First-principles data

NbOClBr$_2$ [C2] / HSE06+D3(BJ) / calculated electronic band gap 3.20 eV
Ba2H2Br3Cl [Pm] / DFT-r2SCAN (remark: doubtful) / electron effective mass 0.57 m_0
BaAu2ZnGa [I-4m2] / r²SCAN+D3(BJ) (remark: doubtful: it includes the strain energy of another functional's geometry) / formation energy from the elements -0.57 eV per atom
Pt$_2$Hf [Cmcm] / r²SCAN+SOC / formation energy from the elements -1.08 eV per atom